{"compound": "Nb₂O₈VW(010) slab", "space_group": "Cmm2", "system": "3.4 Å thick film", "method": "DFT-r2SCAN", "remark": "not the ground state", "WF [eV]": 4.8}
{"compound": "C₂LiMo(112̄0) slab", "space_group": "R3̄m", "system": "7.7 Å thick film", "method": "DFT-r2SCAN", "WF [eV]": 4.8}
{"compound": "MoReSSe₇W₂", "system": "two-dimensional crystal", "method": "DFT-PBEsol", "remark": "doubtful", "WF [eV]": 3.8}
{"compound": "HfZrN", "space_group": "Pmn21", "system": "(100) surface, 4.9 Å film", "method": "DFT (LDA)", "WF [eV]": 3.1}
{"compound": "Al (aluminum)", "space_group": "Fm3̄m", "system": "(001) face, 4.0 Å thick film", "experiment": "work function 4.41 eV (fcc, (001) face)", "method": "DFT-r2SCAN", "remark": "doubtful: the result may have an error that comes from the set-up or the analysis", "WF [eV]": 4.4}
{"compound": "NbP₂Ta(112̄0) slab", "space_group": "P6̄m2", "system": "5.0 Å thick film", "method": "DFT-r2SCAN", "WF [eV]": 4.4}
{"compound": "rock-salt CdS", "space_group": "Fm-3m", "system": "(110) surface, 17.2 Å film", "experiment": "CdS (P63mc): work function 4.7 eV", "method": "DFT-PBEsol", "WF [eV]": 5.1}
{"compound": "B2 PdCu", "space_group": "Pm-3m", "system": "(110) surface, 10.7 Å film", "method": "DFT-r2SCAN", "WF [eV]": 5.1}
{"compound": "MoO₄W(010) slab", "space_group": "Cmmm", "system": "10.5 Å thick film", "method": "DFT-PBEsol", "WF [eV]": 5.1}
{"compound": "HfMoN2", "space_group": "P-6m2", "system": "(11-20) surface, 5.5 Å film", "method": "DFT-PBE", "WF [eV]": 3.5}
{"compound": "Mo", "system": "(110) film, about 9 Å thick, with W for the outermost Mo", "method": "DFT-PBE", "WF [eV]": 4.9}
{"compound": "CSnTeZn(112̄0) slab", "space_group": "R3m", "system": "5.7 Å thick film", "method": "DFT-PBEsol", "WF [eV]": 4.5}